| Formula | Space group | Case | Method | Remark | Heat of formation [eV atom⁻¹] | lab value |
|---|---|---|---|---|---|---|
| NbTiSiGe | Pmmm | - | PET-OMat-S (machine-learned potential) | - | -0.36 | - |
| TaMoCN | P3m1 | - | PET-OMat-S (machine-learned potential) | - | -0.45 | - |
| SnC4Si | P3m1 | - | AM05 | doubtful: it includes the strain energy of another functional's geometry | 0.89 | - |
| GaTlSeTe | P3m1 | - | PBE+D3(BJ) | - | -0.21 | - |
| TaBiCs4Br12 | P-3m1 | - | GGA-PBE | - | -1.43 | - |
| V2CN | P4/mmm | - | LDA | - | -0.99 | - |
| SnHfS2Se2 | - | sheet | MACE-MPA-0 (machine-learned potential) | - | -0.86 | - |
| SrIn3 | P63/mmc | - | PBE+D3 | - | -0.38 | - |
| NiIrGe | P63/mmc | - | r²SCAN | - | -0.13 | - |
| Cu11Ni | P-6m2 | - | PET-OMat-S (machine-learned potential) | - | 0.01 | - |
| Hg3Mg3BeSe7 | R3m | - | PBEsol+D3(BJ) | - | -0.62 | - |
| AlPtCoTi | Pmmm | - | MACE-MPA-0 (machine-learned potential) | - | -0.71 | - |
| GaIn5Se5S | P3m1 | - | PBEsol+D3 | - | -0.52 | - |
| ordered Na0.5Li0.5InSe2 | C2221 | - | PBE+D3 | doubtful: it includes the strain energy of another functional's geometry | -0.82 | - |
| ordered InP0.5Sb0.5 | P3m1 | P3m1 order with 12% unlike pairs | PET-OMat-S (machine-learned potential) | - | -0.12 | - |
| W2TaB6 | P6/mmm | - | GGA-PBEsol | - | -0.31 | - |
| ordered Mg0.25Cd0.5Hg0.25Te | Cm | - | GGA-PBE | - | -0.48 | - |
| RuMoSi | F-43m | - | PET-OMat-S (machine-learned potential) | - | -0.22 | - |
| ordered In0.5Al0.5As | P-6m2 | - | TPSS | doubtful: it includes the strain energy of another functional's geometry | -0.03 | - |
| LiPSe2 | C2/m | - | GGA-PBE | - | -0.50 | - |
| zirconium(IV) silicate | Ima2 | - | MACE-MPA-0 (machine-learned potential) | - | -3.05 | ZrSiO4 (zircon, I41/amd): formation enthalpy -2023.8 kJ/mol (298 K) |
| MoSnSe4 | P-6m2 | - | LDA | doubtful: it includes the strain energy of another functional's geometry | -0.30 | - |
| Bi2Zn3S2Cl8 | C2/m | - | GGA-PBEsol | - | -0.89 | - |
| VScB4 | Pmmm | - | MS2 | doubtful: it includes the strain energy of another functional's geometry | -0.80 | - |
| rock-salt tin monoarsenide | - | - | GGA-PBE | - | -0.06 | - |
| Al2Sc4GaN7 | I4mm | - | PET-MAD-S 1.6 (machine-learned potential) | - | -1.64 | - |
| ordered Sn0.5Ge0.5Si2As4 | Pm | - | GGA-PBE | - | 0.17 | - |
| Ni4Pd3 | R-3m | spins ferromagnetic | GGA-PBEsol | - | 0.07 | - |
| Sr2ZrSnO6 | I4/m | - | rev-vdW-DF2 | doubtful: it includes the strain energy of another functional's geometry | -3.01 | - |
| Co2TmAs2 | P4/nmm | - | GGA-PBE | - | -0.69 | - |
| Mo2VSc | P2/m | - | revPBE | - | 0.13 | - |
| Ba2Sn3 | Immm | - | GGA-PBE | - | -0.55 | - |